Calculated properties

When Fe6RuGe (P4/mmm) is calculated with PET-OMat-S (machine-learned potential), the E_form is 0.02 eV atom⁻¹.
When ReW3S4Te4 (Pm) is calculated with PET-OMat-S (machine-learned potential) (remark: doubtful: it includes the strain energy of another functional's geometry), the E_form is -0.32 eV atom⁻¹.
When ScInGaCoO6 (R3) is calculated with HSE06 (remark: doubtful), the average electron effective mass is 2.32 m0.
When ordered Ir2Mg0.5Zn0.5Ti (I4/mmm) is calculated with MS1, the cell volume per atom is 14.2 Å³/atom.